DFT results

At the RPBE//rev-vdW-DF2 level, cyclo[C(CHCH₂)CHCHCHCHCH]_ad + O_ad → cyclo[C(CHCH)CHCHCHCHCH]_ad + OH_ad on the (10-15) surface of Ru (remark: not checked against measurements) shows a reaction energy (each species adsorbed separately) of 0.47 eV.
According to rev-vdW-DF2, the reaction MoO(Cp)* → Mo(Cp)* + O* on Mo(321) (remark: this method puts whole depositions too far uphill) has a reaction energy (each species adsorbed separately) of -0.03 eV.